Computed values

When a sheet of TaVNb2S8 (under an in-plane biaxial strain of +2.4%) is calculated with DFT-PBE, the mean distance to the nearest neighbour is 2.456 Å, the height between the outermost atoms is 3.022 Å, the shortest distance from S to its first shell of neighbours is 2.432 Å and the longest distance from S to its first shell of neighbours is 2.501 Å. We ran DFT-PBEsol on TiSiO4 (F-43m) (with the lattice vectors of HfSiO4) and found that its mean distance to the nearest neighbour is 1.714 Å and its mean distance from the Ti site to its 4 nearest neighbours is 1.868 Å. We ran DFT-PBEsol on FeGe2 (Fmmm) ([100]–[001] shear strain: +3%) and found that its mean distance to the nearest neighbour is 2.479 Å, its shortest distance from Ge to its first shell of neighbours is 2.488 Å and its longest distance from Ge to its first shell of neighbours is 3.118 Å. We ran DFT-PBEsol on TaMo2B6 (P6/mmm) ([11-20]–[1-100] shear strain: +1.5%) and found that its mean distance to the nearest neighbour is 1.965 Å, its shortest distance from B to its first shell of neighbours is 1.753 Å and its longest distance from B to its first shell of neighbours is 1.777 Å. We ran DFT-PBEsol on TiWCS (P-6m2) (with the lattice vectors of TiWNS) and found that its mean distance to the nearest neighbour is 2.219 Å and its mean distance from the C site to its 6 nearest neighbours is 2.121 Å. We ran DFT-PBEsol on ScInO3 (C2/m) (with the lattice vectors of GaInO3) and found that its mean distance to the nearest neighbour is 1.999 Å and its mean distance from the Sc site to its 6 nearest neighbours is 2.089 Å. We ran DFT-PBEsol on SrCuSnO4 (I4mm) (on the lattice of CaCuSnO4) and found that its mean distance to the nearest neighbour is 2.044 Å and its mean distance from the Sr site to its 4 nearest neighbours is 2.380 Å. When CoAgCu2 (C2/m) (+3% biaxial strain in (001), no Poisson relaxation) is calculated with DFT-PBE, the mean distance to the nearest neighbour is 2.624 Å, the shortest distance from Co to its first shell of neighbours is 2.637 Å and the longest distance from Co to its first shell of neighbours is 2.731 Å.